| formula | space group | case | functional | mean outward displacement of first-shell atoms from the defect site [Å] | maximum host-atom displacement [Å] |
|---|---|---|---|---|---|
| ThCr2Si2-type As2BaRu2 | - | neutral Ru-site vacancy (VRu), supercell of 25 atoms | r²SCAN | -0.108 | 0.117 |
| Ge2SSe | Cm | neutral S-site vacancy (VS) (site 3 of 4), supercell of 48 atoms | PBEsol | -0.104 | 0.148 |
| AuBiO2 | C2/m | neutral Bi-on-Au antisite (BiAu) (site 2 of 2), supercell of 32 atoms | r²SCAN | 0.355 | 0.786 |
| Li2TeCl6 | P-31m | neutral Li vacancy, 27-atom cell | r2SCAN+D3(BJ) | 0.054 | 0.082 |